First-principles data

Hf5Sn3 [P63/mcm], (0001) surface | r2SCAN | surface energy: 1.62 J/m2
Zr2Al3 [Fdd2], (111) surface | r2SCAN | surface energy: 1.94 J/m2
SrMo$_3$O$_{10}$(100) surface [P2$_1$/c] | r2SCAN | surface energy: 0.19 J/m2
LaAsP$_4$(10-1) surface [P2$_1$/m] | r2SCAN | surface energy: 0.72 J/m2
BaTeS$_3$(001) surface [Pnma] | r²SCAN+rVV10 | surface energy: 0.41 J/m2
Ti$_3$Ni$_4$Al$_2$(01-13) surface [P-3m1], ISPIN = 1 | r2SCAN | surface energy: 2.09 J/m2
Y$_4$Co$_3$Ga$_{16}$(111) surface [P4/mmm], ISPIN = 1 | r2SCAN | surface energy: 1.31 J/m2
Nd$_2$Pt$_2$O$_7$(111) surface [Fd-3m] | r2SCAN (remark: may be polar) | surface energy: 1.53 J/m2
TiVGaN(10-11) surface [P6$_3$mc] | PBEsol | surface energy: 2.05 J/m2
Zn5Se4S [I-4], (130) surface | r2SCAN | surface energy: 0.60 J/m2
InMoO$_3$(001) surface [P-1] | r²SCAN+U | surface energy: 0.74 J/m2
MnCoB$_3$(131) surface [Cmcm] | r2SCAN | surface energy: 1.91 J/m2
TmNiSi$_2$(001) surface [Cmcm], ISPIN = 1 | r2SCAN | surface energy: 1.52 J/m2
CdZnTe$_2$(100) surface [I-42d] | r2SCAN | surface energy: 0.39 J/m2
Ag$_2$HgGeSeS$_3$(230) surface [Pmn2$_1$] | r2SCAN (remark: perhaps lowered by a distortion) | surface energy: 0.23 J/m2
Hg2Nb2O7 [Fd-3m], (331) surface | r2SCAN | surface energy: 0.94 J/m2